## Al2TeSe, Bi_Te defect in a sheet, 1/9 substitution
PBE results
lattice parameter along the a axis: 3.927 angstrom
thickness between the outermost atoms: 5.536 angstrom
average distance from the dopant site to its 3 nearest neighbors: 2.773 angstrom
ΔA_atom/A_atom: -1.250 %